Computed values

Mo(110)-(2×1) with 0.5 ML of O in threefold hollow sites, surface Mo atom (bonded to 2 O and 10 Mo, and to C of the adsorbate; 1.1 Å below the adsorbate-free surface's top heavy atom) beside reacted GaMe3 (split into C2H6Ga (on O) and CH3 (on Mo)), coverage 0.89 per nm²
functional: r²SCAN on r²SCAN+rVV10 geometries
remark: other products may be lower
Bader atomic charge q(Mo) in the electronic ground state: 0.70 e
QTAIM charge of Mo in the presence of the core hole, including the hole's charge: 0.24 e